r2SCAN meta-GGA gives tetragonal intermetallic Zr$_2$Pt$_9$Cu [P4/mmm] (remark: metallic, and in good metals electrons carry most of the heat) a B/G of 2.74, a longitudinal sound velocity of 4.47 km s⁻¹, a transverse sound velocity of 2.22 km s⁻¹, a mean acoustic wave velocity of 2.49 km s⁻¹, a Debye temperature θ$_D$ of 296 K and a minimal lattice thermal conductivity (k$_{min}$) of 0.79 W/(m K).
r2SCAN meta-GGA gives orthorhombic BaNiHfS$_3$ (barium nickel hafnium sulfide) [Cmcm] a B/G of 1.82, a longitudinal sound velocity of 4.67 km s⁻¹, a transverse sound velocity of 2.63 km s⁻¹, a mean acoustic wave velocity of 2.93 km s⁻¹, a Debye temperature θ$_D$ of 319 K and a minimal lattice thermal conductivity (k$_{min}$) of 0.74 W/(m K).
r2SCAN meta-GGA gives monoclinic Ag$_2$GaSe$_2$S [Cc] (remark: metallic, and in good metals electrons carry most of the heat) a B/G of 4.86, a longitudinal sound velocity of 3.71 km s⁻¹, a transverse sound velocity of 1.49 km s⁻¹, a mean acoustic wave velocity of 1.69 km s⁻¹, a Debye temperature θ$_D$ of 174 K and a minimal lattice thermal conductivity (k$_{min}$) of 0.45 W/(m K).
r2SCAN meta-GGA gives orthorhombic intermetallic SrPdCu [Imma] (remark: metallic, and in good metals electrons carry most of the heat) a B/G of 2.67, a longitudinal sound velocity of 3.92 km s⁻¹, a transverse sound velocity of 1.96 km s⁻¹, a mean acoustic wave velocity of 2.19 km s⁻¹, a Debye temperature θ$_D$ of 243 K and a minimal lattice thermal conductivity (k$_{min}$) of 0.60 W/(m K).
r2SCAN meta-GGA predicts that triclinic PtScF$_6$ (platinum scandium fluoride) [P$\bar{1}$] has a B/G of 1.20, a longitudinal sound velocity of 3.11 km s⁻¹, a transverse sound velocity of 1.95 km s⁻¹, a mean acoustic wave velocity of 2.15 km s⁻¹, a Debye temperature θ$_D$ of 266 K and a minimal lattice thermal conductivity (k$_{min}$) of 0.68 W/(m K).
r2SCAN+rVV10 predicts that monoclinic V$_2$O$_5$ (vanadia) [C2/m] has a B/G of 1.97, a longitudinal sound velocity of 6.13 km s⁻¹, a transverse sound velocity of 3.37 km s⁻¹, a mean acoustic wave velocity of 3.76 km s⁻¹, a Debye temperature θ$_D$ of 485 K and a minimal lattice thermal conductivity (k$_{min}$) of 1.3 W/(m K).
r2SCAN+U gives triclinic Mg$_2$HfVO$_6$ (magnesium hafnium vanadium oxide) [P1] a B/G of 1.91, a longitudinal sound velocity of 7.23 km s⁻¹, a transverse sound velocity of 4.01 km s⁻¹, a mean acoustic wave velocity of 4.47 km s⁻¹, a Debye temperature θ$_D$ of 605 K and a minimal lattice thermal conductivity (k$_{min}$) of 1.8 W/(m K).
r2SCAN meta-GGA gives monoclinic intermetallic MgZn$_{11}$Al [C2/m] (remark: metallic, and in good metals electrons carry most of the heat) a B/G of 2.69, a longitudinal sound velocity of 4.37 km s⁻¹, a transverse sound velocity of 2.18 km s⁻¹, a mean acoustic wave velocity of 2.45 km s⁻¹, a Debye temperature θ$_D$ of 294 K and a minimal lattice thermal conductivity (k$_{min}$) of 0.79 W/(m K).
r2SCAN+rVV10 predicts that Tb6Br7 [C2/m] (remark: metallic, and in good metals electrons carry most of the heat) has a B/G of 1.64, a longitudinal sound velocity of 2.95 km s⁻¹, a transverse sound velocity of 1.71 km s⁻¹, a mean acoustic wave velocity of 1.90 km s⁻¹, a Debye temperature θ$_D$ of 183 K and a minimal lattice thermal conductivity (k$_{min}$) of 0.37 W/(m K).
r2SCAN meta-GGA predicts that ZrTiV4 [I-4m2] (remark: metallic, and in good metals electrons carry most of the heat) has a B/G of 8.65, a longitudinal sound velocity of 4.68 km s⁻¹, a transverse sound velocity of 1.48 km s⁻¹, a mean acoustic wave velocity of 1.69 km s⁻¹, a Debye temperature θ$_D$ of 199 K and a minimal lattice thermal conductivity (k$_{min}$) of 0.67 W/(m K).
r2SCAN meta-GGA gives tetragonal intermetallic Y$_5$InGa$_2$ [I4/mcm] (remark: metallic, and in good metals electrons carry most of the heat) a B/G of 1.55, a longitudinal sound velocity of 4.57 km s⁻¹, a transverse sound velocity of 2.69 km s⁻¹, a mean acoustic wave velocity of 2.98 km s⁻¹, a Debye temperature θ$_D$ of 295 K and a minimal lattice thermal conductivity (k$_{min}$) of 0.61 W/(m K).
r2SCAN meta-GGA gives rhombohedral Gd$_2$PtAl$_6$Si$_4$ (gadolinium platinum aluminum silicide) [R$\bar{3}$m] (remark: metallic, and in good metals electrons carry most of the heat) a B/G of 1.69, a longitudinal sound velocity of 5.63 km s⁻¹, a transverse sound velocity of 3.24 km s⁻¹, a mean acoustic wave velocity of 3.60 km s⁻¹, a Debye temperature θ$_D$ of 397 K and a minimal lattice thermal conductivity (k$_{min}$) of 0.93 W/(m K).
r2SCAN+U gives rhombohedral Ca$_3$NiTiO$_6$ (calcium nickel titanium oxide) [R$\bar{3}$c] a B/G of 1.73, a longitudinal sound velocity of 7.26 km s⁻¹, a transverse sound velocity of 4.15 km s⁻¹, a mean acoustic wave velocity of 4.61 km s⁻¹, a Debye temperature θ$_D$ of 601 K and a minimal lattice thermal conductivity (k$_{min}$) of 1.7 W/(m K).
r2SCAN meta-GGA gives hexagonal intermetallic Ca$_3$AgAu$_2$In$_3$ [P$\bar{6}$2m] (remark: metallic, and in good metals electrons carry most of the heat) a B/G of 2.53, a longitudinal sound velocity of 3.48 km s⁻¹, a transverse sound velocity of 1.77 km s⁻¹, a mean acoustic wave velocity of 1.98 km s⁻¹, a Debye temperature θ$_D$ of 205 K and a minimal lattice thermal conductivity (k$_{min}$) of 0.47 W/(m K).
r2SCAN+rVV10 gives rhombohedral TaSeS [R3m] (remark: metallic, and in good metals electrons carry most of the heat) a B/G of 1.58, a longitudinal sound velocity of 3.48 km s⁻¹, a transverse sound velocity of 2.04 km s⁻¹, a mean acoustic wave velocity of 2.26 km s⁻¹, a Debye temperature θ$_D$ of 245 K and a minimal lattice thermal conductivity (k$_{min}$) of 0.55 W/(m K).
r2SCAN meta-GGA gives hexagonal intermetallic ScZnGa [P6$_3$/mmc] (remark: metallic, and in good metals electrons carry most of the heat) a B/G of 1.34, a longitudinal sound velocity of 5.60 km s⁻¹, a transverse sound velocity of 3.43 km s⁻¹, a mean acoustic wave velocity of 3.79 km s⁻¹, a Debye temperature θ$_D$ of 436 K and a minimal lattice thermal conductivity (k$_{min}$) of 1.0 W/(m K).